When TiMoReSe6 (Cm) (-2.4% biaxial strain in the (010) plane) is calculated with r2SCAN+rVV10, the a is 15.77 Å, the unit-cell parameter b is 3.369 Å, the c-axis length is 7.319 Å, the theoretical density is 7.397 g cm⁻³, the average nearest-neighbor distance is 2.509 Å and the shortest Re–neighbor distance in the first coordination shell is 2.506 Å.